DFT results

| Crystal | Functional | Remark | Ideal work of separation [J/m2] |
|---|---|---|---|
| Im-3m Cs(110) on F-43m GaN(110) | r2SCAN+rVV10 | this method failed a lab check: work of separation | 0.618 |